Relaxed structures from a DFT study of interstitial O at the threading edge (a-type) dislocation in GaN (P63mc)

They can include metastable forms and reference structures, such as a clean host or a free molecule. Learned potentials proposed many of the starting structures, and made any amorphous part.

The defect in the dipole's cell (Ga340N340O), relaxed in r2SCAN:
681
Lattice="27.1075 0 -0.0001 1.6682 27.6389 -0.0003 0 0 10.3674" pbc="T T T"
Ga 26.23 0.37 0.002
Ga 2.528 0.545 0
Ga 25.767 11.244 0.001
Ga 24.221 13.944 0.003
Ga 27.189 14.218 0.003
Ga 3.062 14.469 0.001
Ga 25.606 16.945 0.019
Ga 1.5 17.188 0.011
Ga 4.546 17.347 0.004
Ga 23.891 19.595 0.04
Ga 26.943 19.899 0.037
Ga 2.919 20.057 0.01
Ga 6.053 20.152 0.001
Ga 28.224 22.709 0.015
Ga 4.365 22.842 0.003
Ga 22.801 25.037 0.004
Ga 26.306 25.299 0.015
Ga 2.584 25.452 0.003
Ga 25.135 22.649 0.121
N 18.03 8.428 1.941
N 21.159 8.368 1.943
N 24.297 8.404 1.945
N 27.407 8.538 1.945
N 14.941 8.577 1.939
N 3.328 8.769 1.937
N 11.926 8.793 1.93
N 6.151 9.17 1.887
N 9.11 9.186 1.883
N 19.636 11.173 1.933
N 22.703 11.152 1.937
N 16.606 11.328 1.933
N 25.755 11.263 1.941
N 1.64 11.502 1.94
N 13.616 11.542 1.931
N 4.577 11.801 1.923
N 10.684 11.823 1.917
N 7.629 11.931 1.915
N 21.172 13.903 1.922
N 24.207 13.968 1.933
N 18.173 14.068 1.923
N 27.168 14.248 1.945
N 15.197 14.302 1.929
N 3.041 14.491 1.938
N 12.221 14.525 1.928
N 6.088 14.639 1.932
N 9.174 14.65 1.929
N 22.682 16.601 1.911
N 19.718 16.773 1.903
N 16.772 17.058 1.923
N 1.486 17.208 1.95
N 13.775 17.258 1.93
N 4.537 17.359 1.943
N 7.631 17.419 1.938
N 10.724 17.384 1.934
N 21.263 19.418 1.852
N 18.425 19.798 1.909
N 23.88 19.759 1.949
N 15.413 19.984 1.927
N 12.329 20.109 1.936
N 6.051 20.152 1.947
N 9.199 20.168 1.942
N 20.777 22.336 1.91
N 24.958 22.513 1.945
N 17.397 22.599 1.935
N 14.112 22.774 1.943
N 10.86 22.875 1.948
N 19.458 0.143 1.961
N 22.806 0.164 1.965
N 16.079 0.278 1.956
N 26.224 0.332 1.964
N 2.525 0.51 1.963
N 12.678 0.483 1.957
N 5.923 0.673 1.966
N 9.286 0.665 1.964
N 17.826 2.91 1.956
N 21.135 2.869 1.957
N 24.46 2.919 1.96
N 0.734 3.067 1.961
N 14.474 3.051 1.956
N 4.151 3.26 1.965
N 11.069 3.259 1.962
N 7.612 3.453 1.977
N 19.52 5.616 1.951
N 22.775 5.611 1.953
N 16.258 5.701 1.952
N 26.053 5.688 1.956
N 2.275 5.853 1.96
N 12.951 5.867 1.956
N 5.691 6.127 1.971
N 9.543 6.143 1.968
N 25.587 16.999 1.957
N 26.938 19.913 1.966
N 2.916 20.061 1.952
N 28.205 22.683 1.965
N 4.364 22.826 1.957
N 7.616 22.893 1.953
N 22.796 25.003 1.975
N 19.352 25.134 1.956
N 26.287 25.247 1.972
N 2.581 25.418 1.962
N 15.937 25.359 1.95
N 12.579 25.535 1.954
N 5.938 25.563 1.96
N 9.26 25.608 1.958
Ga 22.184 21.018 2.419
Ga 18.962 21.579 2.543
Ga 19.473 2 2.585
Ga 22.802 2.017 2.588
Ga 16.121 2.124 2.584
Ga 26.182 2.166 2.592
Ga 2.479 2.347 2.594
Ga 12.73 2.325 2.587
Ga 5.909 2.53 2.595
Ga 9.311 2.525 2.593
Ga 21.145 4.712 2.586
Ga 17.87 4.755 2.584
Ga 24.429 4.761 2.588
Ga 0.648 4.899 2.59
Ga 14.565 4.891 2.584
Ga 4.04 5.094 2.595
Ga 11.185 5.098 2.59
Ga 7.61 5.316 2.631
Ga 16.434 7.54 2.586
Ga 19.576 7.456 2.587
Ga 22.739 7.45 2.589
Ga 25.896 7.525 2.591
Ga 1.907 7.673 2.593
Ga 13.341 7.691 2.587
Ga 4.925 7.889 2.592
Ga 10.334 7.903 2.588
Ga 21.164 10.201 2.588
Ga 24.26 10.238 2.592
Ga 18.077 10.264 2.586
Ga 15.041 10.42 2.584
Ga 27.324 10.375 2.593
Ga 3.213 10.608 2.588
Ga 12.05 10.634 2.581
Ga 6.133 10.961 2.586
Ga 9.133 10.973 2.583
Ga 19.631 12.994 2.582
Ga 22.705 12.972 2.588
Ga 25.762 13.089 2.594
Ga 16.619 13.165 2.579
Ga 1.629 13.345 2.591
Ga 13.638 13.386 2.579
Ga 4.602 13.611 2.591
Ga 10.667 13.634 2.584
Ga 7.634 13.729 2.587
Ga 21.155 15.703 2.577
Ga 24.238 15.775 2.597
Ga 18.168 15.895 2.571
Ga 15.211 16.146 2.576
Ga 27.164 16.094 2.596
Ga 3.053 16.317 2.596
Ga 12.216 16.352 2.582
Ga 6.098 16.457 2.591
Ga 9.17 16.468 2.587
Ga 22.688 18.367 2.555
Ga 19.749 18.584 2.551
Ga 16.855 18.902 2.57
Ga 25.478 18.868 2.607
Ga 1.417 19.039 2.605
Ga 13.835 19.092 2.579
Ga 4.507 19.187 2.594
Ga 7.629 19.246 2.588
Ga 10.749 19.213 2.584
Ga 26.587 21.723 2.601
Ga 15.694 21.802 2.566
Ga 2.765 21.888 2.594
Ga 12.456 21.938 2.577
Ga 6.005 21.983 2.589
Ga 9.232 22 2.584
Ga 21.029 24.177 2.569
Ga 24.599 24.254 2.596
Ga 17.58 24.425 2.571
Ga 28.033 24.507 2.591
Ga 14.214 24.607 2.577
Ga 4.291 24.658 2.59
Ga 7.607 24.729 2.587
Ga 10.901 24.712 2.583
Ga 22.801 26.887 2.585
Ga 19.407 26.989 2.578
Ga 26.221 27.07 2.594
Ga 2.527 27.249 2.592
Ga 16.001 27.197 2.581
Ga 5.921 27.405 2.59
Ga 12.615 27.38 2.584
Ga 9.27 27.454 2.588
Ga 7.635 8.448 2.714
N 22.025 21.182 4.373
N 19.473 2.024 4.55
N 16.118 2.155 4.547
N 21.146 4.727 4.544
N 17.873 4.771 4.543
N 24.428 4.779 4.546
N 0.642 4.921 4.548
N 14.57 4.911 4.544
N 16.443 7.536 4.531
N 19.579 7.457 4.534
N 22.737 7.452 4.536
N 25.89 7.525 4.536
N 1.89 7.663 4.531
N 13.362 7.679 4.526
N 4.893 7.863 4.521
N 10.372 7.875 4.516
N 7.638 8.153 4.507
N 21.163 10.194 4.529
N 24.265 10.228 4.533
N 18.073 10.252 4.526
N 15.036 10.401 4.525
N 27.334 10.356 4.533
N 3.226 10.585 4.528
N 12.043 10.613 4.522
N 6.15 10.917 4.503
N 9.12 10.931 4.5
N 19.625 12.983 4.518
N 22.711 12.96 4.524
N 16.607 13.146 4.52
N 25.78 13.068 4.531
N 1.656 13.313 4.533
N 13.624 13.363 4.522
N 4.622 13.586 4.523
N 10.653 13.61 4.517
N 7.637 13.707 4.515
N 21.163 15.694 4.501
N 24.256 15.752 4.524
N 18.164 15.879 4.508
N 27.205 16.042 4.537
N 15.203 16.123 4.52
N 3.073 16.296 4.536
N 12.207 16.333 4.523
N 6.107 16.442 4.529
N 9.168 16.453 4.525
N 22.734 18.375 4.479
N 19.773 18.573 4.475
N 25.58 18.752 4.541
N 16.869 18.88 4.514
N 1.439 19.021 4.548
N 13.839 19.077 4.526
N 4.516 19.179 4.541
N 7.633 19.24 4.535
N 10.751 19.204 4.531
N 18.967 21.591 4.523
N 15.699 21.804 4.532
N 12.459 21.942 4.538
N 6.003 21.99 4.547
N 9.233 22.005 4.542
N 21.012 24.237 4.55
N 17.58 24.452 4.54
N 14.215 24.627 4.543
N 7.608 24.746 4.549
N 10.902 24.728 4.546
N 19.401 27.032 4.547
N 15.998 27.229 4.546
N 22.806 2.042 4.552
N 26.181 2.194 4.552
N 2.48 2.379 4.556
N 12.729 2.355 4.551
N 9.309 2.547 4.563
N 5.911 2.553 4.564
N 4.036 5.121 4.558
N 11.19 5.122 4.554
N 7.612 5.327 4.589
N 26.593 21.707 4.562
N 2.758 21.893 4.554
N 24.581 24.303 4.56
N 28.028 24.532 4.557
N 4.29 24.68 4.553
N 22.802 26.916 4.559
N 26.218 27.097 4.558
N 2.527 27.282 4.555
N 5.923 27.431 4.556
N 12.612 27.405 4.551
N 9.27 27.476 4.554
O 23.379 21.262 4.982
Ga 21.315 19.426 5.135
Ga 19.456 0.173 5.176
Ga 22.811 0.194 5.182
Ga 16.072 0.315 5.175
Ga 26.223 0.36 5.185
Ga 2.525 0.542 5.183
Ga 12.675 0.514 5.176
Ga 5.923 0.695 5.181
Ga 9.285 0.686 5.178
Ga 17.825 2.933 5.174
Ga 21.138 2.889 5.177
Ga 24.463 2.945 5.179
Ga 0.733 3.096 5.181
Ga 14.472 3.08 5.174
Ga 4.151 3.293 5.18
Ga 11.068 3.291 5.175
Ga 7.612 3.462 5.179
Ga 19.522 5.625 5.175
Ga 22.774 5.622 5.177
Ga 16.263 5.71 5.171
Ga 26.05 5.701 5.176
Ga 2.268 5.864 5.173
Ga 12.958 5.877 5.166
Ga 5.693 6.153 5.168
Ga 9.538 6.171 5.164
Ga 18.031 8.421 5.176
Ga 21.159 8.365 5.178
Ga 24.296 8.399 5.18
Ga 27.405 8.525 5.182
Ga 14.946 8.562 5.175
Ga 3.323 8.745 5.18
Ga 11.936 8.77 5.174
Ga 6.185 9.113 5.158
Ga 9.082 9.129 5.155
Ga 22.706 11.14 5.181
Ga 19.631 11.162 5.176
Ga 25.766 11.244 5.184
Ga 16.598 11.311 5.174
Ga 1.656 11.473 5.181
Ga 13.608 11.518 5.172
Ga 4.6 11.771 5.175
Ga 10.666 11.794 5.17
Ga 7.632 11.906 5.171
Ga 21.171 13.893 5.175
Ga 24.22 13.948 5.187
Ga 18.163 14.053 5.17
Ga 27.198 14.205 5.187
Ga 15.184 14.278 5.17
Ga 3.064 14.466 5.184
Ga 12.206 14.503 5.174
Ga 6.099 14.623 5.18
Ga 9.169 14.634 5.176
Ga 22.69 16.607 5.166
Ga 19.722 16.763 5.162
Ga 25.64 16.914 5.198
Ga 16.768 17.034 5.165
Ga 1.507 17.184 5.194
Ga 13.769 17.238 5.173
Ga 4.549 17.347 5.187
Ga 7.634 17.41 5.181
Ga 10.721 17.372 5.177
Ga 18.456 19.774 5.159
Ga 26.959 19.893 5.209
Ga 15.43 19.968 5.17
Ga 2.925 20.059 5.194
Ga 12.336 20.102 5.175
Ga 6.055 20.153 5.185
Ga 9.203 20.167 5.18
Ga 20.694 22.412 5.174
Ga 17.394 22.614 5.16
Ga 28.184 22.7 5.195
Ga 4.356 22.841 5.186
Ga 14.116 22.785 5.17
Ga 7.615 22.905 5.181
Ga 10.862 22.885 5.176
Ga 22.799 25.046 5.188
Ga 19.339 25.189 5.173
Ga 26.278 25.263 5.195
Ga 2.575 25.446 5.186
Ga 15.935 25.389 5.172
Ga 5.938 25.585 5.182
Ga 9.259 25.626 5.179
Ga 12.578 25.556 5.175
Ga 24.033 19.472 5.342
Ga 24.941 22.537 5.284
N 21.302 19.45 7.039
N 19.459 0.143 7.145
N 22.807 0.165 7.149
N 16.08 0.277 7.141
N 26.225 0.333 7.147
N 2.525 0.51 7.147
N 12.678 0.482 7.141
N 9.286 0.665 7.148
N 17.826 2.91 7.139
N 21.135 2.869 7.14
N 24.46 2.919 7.143
N 0.734 3.067 7.144
N 14.474 3.051 7.14
N 4.151 3.26 7.149
N 11.069 3.258 7.146
N 19.52 5.616 7.135
N 22.774 5.611 7.136
N 16.258 5.7 7.135
N 26.053 5.688 7.14
N 2.276 5.852 7.144
N 12.951 5.867 7.14
N 18.03 8.428 7.124
N 21.159 8.368 7.127
N 24.297 8.403 7.129
N 27.408 8.536 7.129
N 14.941 8.578 7.123
N 3.329 8.767 7.12
N 11.926 8.793 7.114
N 6.151 9.169 7.071
N 9.11 9.186 7.067
N 22.703 11.149 7.12
N 19.636 11.171 7.116
N 16.607 11.329 7.117
N 25.756 11.259 7.124
N 1.642 11.498 7.124
N 13.616 11.542 7.115
N 4.577 11.8 7.106
N 10.684 11.823 7.101
N 7.63 11.931 7.099
N 21.171 13.898 7.104
N 24.209 13.962 7.117
N 18.175 14.072 7.108
N 27.175 14.237 7.129
N 15.198 14.302 7.113
N 3.044 14.489 7.122
N 12.222 14.526 7.112
N 6.089 14.639 7.116
N 9.175 14.65 7.112
N 22.682 16.583 7.077
N 19.727 16.78 7.089
N 25.606 16.972 7.14
N 16.776 17.059 7.107
N 1.491 17.204 7.134
N 13.777 17.258 7.114
N 4.54 17.359 7.127
N 7.633 17.419 7.122
N 10.726 17.384 7.118
N 18.436 19.799 7.091
N 26.948 19.903 7.144
N 15.419 19.983 7.111
N 2.924 20.061 7.137
N 12.332 20.109 7.12
N 6.055 20.152 7.131
N 9.201 20.168 7.126
N 20.807 22.326 7.127
N 17.405 22.596 7.12
N 28.209 22.683 7.146
N 4.366 22.826 7.14
N 14.115 22.773 7.127
N 7.617 22.893 7.136
N 10.862 22.875 7.132
N 19.355 25.133 7.141
N 2.581 25.418 7.146
N 15.938 25.358 7.135
N 12.58 25.535 7.138
N 5.939 25.563 7.144
N 9.26 25.608 7.142
N 5.923 0.673 7.15
N 7.612 3.452 7.161
N 5.692 6.127 7.155
N 9.543 6.143 7.152
N 23.934 19.649 7.221
N 24.949 22.498 7.157
N 22.803 25.005 7.159
N 26.29 25.246 7.154
Ga 19.774 18.598 7.726
Ga 18.973 21.574 7.743
Ga 19.474 1.999 7.768
Ga 22.803 2.017 7.772
Ga 16.121 2.124 7.768
Ga 26.182 2.166 7.774
Ga 2.48 2.347 7.777
Ga 12.731 2.325 7.771
Ga 5.909 2.53 7.779
Ga 9.311 2.525 7.776
Ga 21.145 4.712 7.77
Ga 17.87 4.755 7.768
Ga 24.429 4.761 7.772
Ga 0.648 4.899 7.774
Ga 14.565 4.891 7.768
Ga 4.041 5.094 7.779
Ga 11.186 5.098 7.774
Ga 7.61 5.316 7.814
Ga 22.738 7.45 7.773
Ga 16.434 7.54 7.77
Ga 19.576 7.456 7.771
Ga 25.897 7.525 7.775
Ga 1.907 7.672 7.777
Ga 13.341 7.691 7.77
Ga 4.926 7.889 7.776
Ga 10.335 7.903 7.771
Ga 21.164 10.2 7.771
Ga 24.261 10.236 7.775
Ga 18.077 10.263 7.769
Ga 15.042 10.421 7.768
Ga 27.325 10.373 7.777
Ga 3.215 10.606 7.773
Ga 12.051 10.634 7.765
Ga 6.134 10.96 7.769
Ga 9.134 10.973 7.766
Ga 19.63 12.992 7.765
Ga 22.705 12.969 7.771
Ga 25.764 13.085 7.778
Ga 16.62 13.168 7.763
Ga 1.634 13.34 7.776
Ga 13.639 13.386 7.763
Ga 4.604 13.611 7.774
Ga 10.667 13.634 7.768
Ga 7.635 13.728 7.77
Ga 21.157 15.696 7.76
Ga 24.24 15.768 7.777
Ga 18.173 15.9 7.755
Ga 15.214 16.146 7.76
Ga 27.175 16.08 7.785
Ga 3.057 16.315 7.78
Ga 12.218 16.352 7.766
Ga 6.1 16.456 7.775
Ga 9.171 16.468 7.771
Ga 22.686 18.33 7.758
Ga 25.525 18.825 7.828
Ga 16.864 18.902 7.755
Ga 1.426 19.039 7.786
Ga 13.839 19.093 7.762
Ga 4.511 19.186 7.778
Ga 7.631 19.246 7.772
Ga 10.751 19.213 7.768
Ga 22.246 21.01 7.753
Ga 26.585 21.725 7.756
Ga 15.698 21.801 7.752
Ga 2.766 21.889 7.771
Ga 12.458 21.938 7.761
Ga 6.006 21.983 7.772
Ga 9.233 22 7.768
Ga 21.044 24.18 7.757
Ga 24.617 24.242 7.767
Ga 17.583 24.423 7.756
Ga 28.033 24.505 7.768
Ga 14.215 24.606 7.761
Ga 4.292 24.658 7.772
Ga 7.608 24.729 7.771
Ga 10.902 24.712 7.767
Ga 22.805 26.885 7.769
Ga 19.41 26.988 7.765
Ga 26.223 27.069 7.769
Ga 2.527 27.249 7.774
Ga 16.002 27.196 7.765
Ga 5.921 27.405 7.774
Ga 12.615 27.379 7.768
Ga 9.27 27.454 7.772
Ga 7.635 8.448 7.898
N 19.753 18.561 9.648
N 19.474 2.021 9.734
N 22.806 2.043 9.736
N 16.12 2.15 9.731
N 26.183 2.2 9.735
N 2.481 2.381 9.74
N 12.729 2.354 9.735
N 9.309 2.546 9.746
N 5.912 2.554 9.748
N 21.146 4.727 9.728
N 17.873 4.769 9.727
N 24.428 4.78 9.73
N 0.643 4.923 9.732
N 14.571 4.909 9.728
N 4.037 5.122 9.741
N 11.191 5.121 9.738
N 16.443 7.534 9.715
N 19.578 7.456 9.718
N 22.737 7.452 9.72
N 25.89 7.525 9.72
N 1.89 7.665 9.715
N 13.361 7.678 9.71
N 4.892 7.864 9.705
N 10.371 7.875 9.7
N 7.637 8.154 9.69
N 18.071 10.249 9.71
N 21.163 10.192 9.713
N 24.265 10.227 9.716
N 15.035 10.4 9.709
N 27.334 10.357 9.717
N 3.224 10.588 9.712
N 12.043 10.613 9.705
N 6.149 10.918 9.687
N 9.12 10.931 9.684
N 19.621 12.976 9.701
N 22.71 12.957 9.708
N 16.605 13.144 9.703
N 25.781 13.066 9.715
N 1.649 13.321 9.719
N 13.623 13.362 9.706
N 4.62 13.588 9.707
N 10.652 13.61 9.7
N 7.636 13.707 9.699
N 21.154 15.677 9.686
N 24.256 15.745 9.707
N 18.159 15.875 9.691
N 15.201 16.122 9.704
N 27.182 16.065 9.728
N 3.066 16.298 9.72
N 12.206 16.333 9.707
N 6.105 16.442 9.713
N 9.166 16.453 9.709
N 22.695 18.311 9.666
N 16.864 18.879 9.698
N 1.422 19.025 9.733
N 13.838 19.078 9.709
N 4.511 19.178 9.725
N 7.631 19.24 9.719
N 10.75 19.204 9.715
N 22.212 21.067 9.707
N 18.983 21.583 9.71
N 26.636 21.712 9.729
N 15.705 21.804 9.717
N 2.771 21.892 9.734
N 12.461 21.942 9.721
N 6.007 21.989 9.73
N 9.234 22.005 9.725
N 21.036 24.207 9.731
N 24.603 24.323 9.739
N 17.586 24.447 9.724
N 28.037 24.537 9.741
N 14.217 24.626 9.726
N 4.294 24.68 9.737
N 7.609 24.746 9.733
N 10.903 24.728 9.73
N 22.805 26.91 9.744
N 19.407 27.017 9.734
N 26.223 27.113 9.737
N 16 27.226 9.73
N 2.53 27.286 9.738
N 5.924 27.432 9.739
N 12.613 27.404 9.735
N 9.271 27.476 9.738
N 7.613 5.327 9.773
N 25.52 18.809 9.761
Ga 9.539 6.17 10.348
Ga 6.185 9.114 10.342
Ga 9.082 9.129 10.338
Ga 19.719 16.759 10.342
Ga 16.767 17.034 10.348
Ga 21.295 19.411 10.304
Ga 18.454 19.773 10.34
Ga 20.806 22.338 10.312
Ga 17.412 22.608 10.341
Ga 19.458 0.169 10.359
Ga 22.81 0.196 10.366
Ga 16.077 0.308 10.358
Ga 12.676 0.513 10.359
Ga 5.924 0.695 10.365
Ga 9.286 0.686 10.362
Ga 17.825 2.931 10.358
Ga 21.137 2.888 10.361
Ga 24.463 2.946 10.363
Ga 0.735 3.099 10.364
Ga 14.474 3.078 10.357
Ga 4.152 3.294 10.364
Ga 11.069 3.29 10.359
Ga 7.613 3.463 10.363
Ga 19.522 5.624 10.358
Ga 22.774 5.622 10.36
Ga 16.263 5.709 10.355
Ga 26.05 5.701 10.36
Ga 2.269 5.866 10.356
Ga 12.958 5.876 10.35
Ga 5.693 6.154 10.352
Ga 18.03 8.42 10.359
Ga 21.159 8.364 10.362
Ga 24.296 8.399 10.364
Ga 27.405 8.525 10.366
Ga 14.946 8.561 10.358
Ga 3.322 8.748 10.364
Ga 11.936 8.77 10.358
Ga 22.706 11.138 10.365
Ga 19.63 11.158 10.36
Ga 16.597 11.309 10.357
Ga 1.653 11.478 10.365
Ga 13.607 11.518 10.356
Ga 4.599 11.772 10.359
Ga 10.666 11.794 10.354
Ga 7.631 11.906 10.355
Ga 21.166 13.883 10.36
Ga 18.161 14.05 10.353
Ga 15.183 14.277 10.353
Ga 12.205 14.503 10.357
Ga 6.098 14.623 10.364
Ga 9.168 14.634 10.36
Ga 22.684 16.575 10.365
Ga 13.769 17.238 10.356
Ga 7.633 17.41 10.365
Ga 10.72 17.372 10.361
Ga 15.428 19.969 10.352
Ga 12.335 20.102 10.359
Ga 9.201 20.167 10.363
Ga 14.12 22.784 10.353
Ga 7.617 22.904 10.365
Ga 10.864 22.885 10.36
Ga 19.354 25.163 10.354
Ga 15.939 25.385 10.355
Ga 5.94 25.586 10.366
Ga 9.261 25.626 10.363
Ga 12.58 25.556 10.359
